crystal  case  theory  remark  contribution of the assigned motion to the band [%]
O-covered Mo(110) (2×1, 0.5 ML, threefold hollows)  band of the in-plane vibration of H bonded to three Mo (mixed with the up-and-down vibration of H bonded to three Mo; the higher in wavenumber of 2 such; one mode per cell) at the reacting site after the step H2S → SH* + H* (H2S dissociates at a bond to H), slab model with a cell area of 1.1 nm²  r2SCAN+rVV10  the product may have lower forms  59
β-Si₃N₄(0001) surface terminated with 6.0 NH₂ and 6.0 NH per nm²  band of the rock of CH3 bonded to N (mixed with the antisymmetric N-C stretch of CH3 bonded to N; the 4th highest in wavenumber of 4 such; one mode per cell) at the reacting site after the step N-H* + SiMe3(NMe2) → N-SiMe2(NMe2)* + CH4, slab model with a cell area of 1.5 nm²  r2SCAN+rVV10  the product may have lower forms  75
clean 2×1-reconstructed Si(001) surface  band of the wag of SiH2 bonded to C and Ge (mixed with the rock of CH3 bonded to Si; Si-C stretch of CH3 bonded to Si; one mode per cell) at the reacting site after the step SiH3CH3(g) → SiH2CH3* + H* (at neighbouring atoms of two dimers in one row (bare Ge and bare Ge)), slab model with a cell area of 2.4 nm²  r2SCAN+rVV10  the product may have lower forms  43
α-cristobalite SiO2(101) with 4.9 single silanols per nm²  band of the rock of CH3 bonded to Si (mixed with the bend of OH bonded to Si; the highest in wavenumber of 3 such; 4 modes per cell) at the reacting site after the step O-H* + SiMe3(NMe2) → O-SiMe3* + HNMe2, 1.6 nm² cell  r2SCAN+rVV10  the product may have lower forms  48
bare amorphous InGaZnO4  band of the rock of CH3 bonded to Ga (mixed with the rock of CH3 bonded to Al; 2 modes per cell) at the reacting site before the step AlMe2* → AlMe* + Me* (earlier: AlMe3 monomer dissociates at its bond to Me), 1.2 nm² cell  r2SCAN+rVV10  one small patch, and a learned potential made the glass  73
α-Al₂O₃(0001) surface without adsorbates  band of the symmetric Mo-F stretch of F bonded to Mo (mixed with the Al-O stretch of O bonded to three Al and Mo; one mode per cell) at the reacting site after the step MoF6 → MoF5* + F*, slab model with a cell area of 1.4 nm²  r2SCAN+rVV10  the product may have lower forms; less sure, as it couples to atoms that were held  46
OH-covered monoclinic HfO₂(1̄11) (2.3 terminal OH nm⁻², 2.3 bridging OH nm⁻²)  band of the Hf-O stretch of O bonded to Hf and Mo (mixed with the antisymmetric Hf-O stretch of O bonded to three Hf and Mo; the higher in wavenumber of 2 such; 2 modes per cell) at the reacting site after the step O-H* + O-MoO2Cl* → (O)2MoO2* + HCl (earlier: MoO2Cl2 binds at O-H and loses Cl as HCl), slab model with a cell area of 1.3 nm²  r2SCAN+rVV10  other bonds also changed, which the equation doesn't show; the product may have lower forms; less sure, as it couples to atoms that were held  54
hydroxylated hexagonal La2O3(0001), with 10.0 OH per nm²  band of the Hf-O stretch of OH bonded to Hf and La (one mode per cell) at the reacting site after the step O-HfCl3* + H2O → O-HfCl2(OH)* + HCl (earlier: HfCl4 binds at O-H and loses Cl as HCl), 1.2 nm² cell  r2SCAN+rVV10  one of several forms of this termination; the product may have lower forms; less sure, as it couples to atoms that were held  76
clean W(110)  band of the twist of CH2 bonded to C and S (mixed with the rock of CH3 bonded to C; one mode per cell) at the reacting site after the step EtSH → SEt* + H* (EtSH dissociates at a bond to H), slab model with a cell area of 1.1 nm²  r2SCAN+rVV10  the product may have lower forms  51
bare Cu(111)  band of the skeletal bend at N bonded to two C and two Cu (mixed with the rock of CH3 bonded to N; the higher in wavenumber of 2 such; one mode per cell) at the reacting site after the step SiMe3(NMe2) → SiMe3* + NMe2*, 0.9 nm² cell  r2SCAN+rVV10  the product may have lower forms  51